Within DFT (PBE), W₃Mo₂ [C2/m] is found to have a near-Fermi-level density of states (DOS, window half-width ≈ 0.2 eV) of 0.535 states/eV per atom.
Within DFT (PBE), FeB-type titanium monosilicide [Pnma] is found to have a near-Fermi-level density of states (DOS, window half-width ≈ 0.2 eV) of 0.294 states/eV per atom.